First-principles data

Compound & Space group & System & Method & Remark & Result \\
\hline
monoclinic Ag2ZnSiO4 & Pc & - & HSE06 hybrid DFT & - & computed widest band gap in the vicinity of the Fermi level 2.249 eV; computed ε(lowest unoccupied) − ε(highest occupied) 2.249 eV \\
monoclinic Mo2SSe2Te & Cm & two-dimensional crystal, layer count 4 & HSE06+D3 & - & cleavage energy E_cl 0.33 J/m2 \\
rhombohedral BaVF6 & R-3 & - & r2SCAN+SOC & - & maximum local spin moment 0.960 μ_B; max. abs. orbital moment on a single atom 0.002 μ_B \\
tetragonal BaAl2Si2 & I4/mmm & neutral Al vacancy defect (Vac_Al), 25-atom simulation cell, with respect to the elemental phases & OFR2 & doubtful: it includes the strain energy of another functional's geometry & E_form 1.22 eV \\
monoclinic Al3PAs2 & C2 & - & GGA-PBEsol & - & electron effective mass 0.30 m_0 \\
Mg2C & Fm-3m & (111) surface, 9.4 Å film & HSE06 hybrid DFT & - & computed min. direct gap 1.239 eV \\
LN-type zinc metatitanate & - & In substituting for Ti (In_Ti), 1/14 substitution & GGA-PBEsol & - & substitution energy E_sub 6.49 eV \\
tetragonal Sc2FeIn & P4/mmm & (110) surface plane, 4.5 Å thick film & DFT-LDA & - & work function 3.03 eV \\